CrAs (P6$_3$/mmc) was studied in r²SCAN+DMFT at 600 K with a fixed double counting, where its resistivity's change with a tenth of the assumed scattering rate equals 4 %, its paramagnet's power factor at 600 K by DMFT equals 0.3 μW/(cm K²) and its paramagnet's electronic thermal conductivity at 600 K by DMFT equals 6.2 W/(m K). HfFe6Ge6-type GdMn6Ge6 was studied in r²SCAN+DMFT at 600 K with a fixed double counting, where its resistivity's change with a tenth of the assumed scattering rate equals 4 %, its paramagnet's power factor at 600 K by DMFT equals 0.1 μW/(cm K²) and its paramagnet's electronic thermal conductivity at 600 K by DMFT equals 7.9 W/(m K). Within r²SCAN+DMFT at 600 K with U = 7.4 eV and a fixed double counting, Fe5B3 (I4/mcm) (u: 7.4, double counting: fixed, bands: r2scan, kelvin: 600) is found to have a resistivity's change with a tenth of the assumed scattering rate of 11 % and a paramagnet's electronic thermal conductivity at 600 K by DMFT of 16.2 W/(m K). Within r²SCAN+DMFT at 600 K with a fixed double counting, Fe$_{11}$Si$_5$ (Pm$\bar{3}$m) is found to have a resistivity's change with a tenth of the assumed scattering rate of 5 %, a paramagnet's power factor at 600 K by DMFT of 2.3 μW/(cm K²) and an electrons' thermal conductivity at 600 K by DMFT of 6.43 W/(m K). Fe5Ga (Cmmm) was studied in r²SCAN+DMFT at 600 K with a fixed double counting, where its resistivity's change with a tenth of the assumed scattering rate equals 7 %, its paramagnet's power factor at 600 K by DMFT equals 0.3 μW/(cm K²) and its electrons' thermal conductivity at 600 K by DMFT equals 12.6 W/(m K). Within r²SCAN+DMFT at 600 K with a fixed double counting, Fe2CuGe2 (Pmma) is found to have a resistivity's change with a tenth of the assumed scattering rate of 47 %. AlFeEr (Amm2) was studied in r²SCAN+DMFT at 600 K with a fixed double counting, where its resistivity's change with a tenth of the assumed scattering rate equals 8 %, its paramagnet's power factor at 600 K by DMFT equals 0.1 μW/(cm K²) and its paramagnet's electronic thermal conductivity at 600 K by DMFT equals 9.6 W/(m K). Co$_6$Si$_2$B (P$\bar{6}$2m) was studied in r²SCAN+DMFT at 600 K with a fixed double counting, where its resistivity's change with a tenth of the assumed scattering rate equals 52 %. Within r²SCAN+DMFT at 600 K with a fixed double counting, Ni$_5$Mn (Cmmm) is found to have a resistivity's change with a tenth of the assumed scattering rate of 33 %, a paramagnet's power factor at 600 K by DMFT of 0.2 μW/(cm K²) and a paramagnet's electronic thermal conductivity at 600 K by DMFT of 30.4 W/(m K). Co$_3$MnGe$_2$ (P$\bar{3}$m1) (double counting: fixed, bands: r2scan, kelvin: 600) was studied in r²SCAN+DMFT at 600 K with a fixed double counting, where its resistivity's change with a tenth of the assumed scattering rate equals 30 %, its paramagnet's power factor at 600 K by DMFT equals 11.9 μW/(cm K²) and its paramagnet's electronic thermal conductivity at 600 K by DMFT equals 10.3 W/(m K). Sc2CoZn (Fm-3m) (double counting: fixed, bands: r2scan, kelvin: 600) was studied in r²SCAN+DMFT at 600 K with a fixed double counting, where its resistivity's change with a tenth of the assumed scattering rate equals 82 %. Fe5Pd4 (I4/mmm) (double counting: fixed, bands: pbesol, kelvin: 600) was studied in PBEsol+DMFT at 600 K with a fixed double counting, where its resistivity's change with a tenth of the assumed scattering rate equals 5 %, its paramagnet's power factor at 600 K by DMFT equals 0.5 μW/(cm K²) and its paramagnet's electronic thermal conductivity at 600 K by DMFT equals 14.3 W/(m K). Heusler FeCo$_2$Ge (double counting: fixed, bands: r2scan, kelvin: 600) was studied in r²SCAN+DMFT at 600 K with a fixed double counting, where its resistivity's change with a tenth of the assumed scattering rate equals 11 %, its paramagnet's power factor at 600 K by DMFT equals 10.4 μW/(cm K²) and its paramagnet's electronic thermal conductivity at 600 K by DMFT equals 10.1 W/(m K). Within r²SCAN+DMFT at 600 K with a fixed double counting, Ga$_2$Fe$_6$B (P$\bar{6}$2m) is found to have a resistivity's change with a tenth of the assumed scattering rate of 3 %, a paramagnet's power factor at 600 K by DMFT of 0.1 μW/(cm K²) and a paramagnet's electronic thermal conductivity at 600 K by DMFT of 10.6 W/(m K). Mn2CoSn (Imm2) was studied in r²SCAN+DMFT at 600 K with a fixed double counting, where its resistivity's change with a tenth of the assumed scattering rate equals 1 %, its paramagnet's power factor at 600 K by DMFT equals 0.0 μW/(cm K²) and its paramagnet's electronic thermal conductivity at 600 K by DMFT equals 7.3 W/(m K). Pt$_5$Mn$_3$ (Cmmm) was studied in r²SCAN+DMFT at 600 K with a fixed double counting, where its resistivity's change with a tenth of the assumed scattering rate equals 23 %, its paramagnet's power factor at 600 K by DMFT equals 2.7 μW/(cm K²) and its paramagnet's electronic thermal conductivity at 600 K by DMFT equals 18.6 W/(m K). ZrCoGe (Pnma) was studied in r²SCAN+DMFT at 600 K with a fixed double counting, where its resistivity's change with a tenth of the assumed scattering rate equals 73 %. IrCuO$_4$ (Cmmm) was studied in r²SCAN+DMFT at 600 K, where its resistivity's change with a tenth of the assumed scattering rate equals 88 %. Within r²SCAN+DMFT at 600 K with a fixed double counting, Tc3Fe13 (Amm2) is found to have a resistivity's change with a tenth of the assumed scattering rate of 12 %, a paramagnet's power factor at 600 K by DMFT of 0.1 μW/(cm K²) and a paramagnet's electronic thermal conductivity at 600 K by DMFT of 22.3 W/(m K). MnW$_3$B$_4$ (Pmm2) was studied in r²SCAN+DMFT at 600 K with a fixed double counting, where its resistivity's change with a tenth of the assumed scattering rate equals 28 %, its paramagnet's power factor at 600 K by DMFT equals 0.1 μW/(cm K²) and its paramagnet's electronic thermal conductivity at 600 K by DMFT equals 21.4 W/(m K). Within r²SCAN+DMFT at 600 K with a fixed double counting, MnTaSi (P$\bar{6}$2m) is found to have a resistivity's change with a tenth of the assumed scattering rate of 55 %. Mn$_2$Sm (Cmcm) was studied in r²SCAN+DMFT at 600 K with a fixed double counting, where its resistivity's change with a tenth of the assumed scattering rate equals 3 %, its paramagnet's power factor at 600 K by DMFT equals 0.2 μW/(cm K²) and its paramagnet's electronic thermal conductivity at 600 K by DMFT equals 10.2 W/(m K). Within r²SCAN+DMFT at 600 K with a fixed double counting, Ru$_3$Co (Pm$\bar{3}$m) is found to have a resistivity's change with a tenth of the assumed scattering rate of 87 %. Within r²SCAN+DMFT at 600 K with a fixed double counting, Fe$_2$B$_7$ (Pbam) is found to have a resistivity's change with a tenth of the assumed scattering rate of 66 %.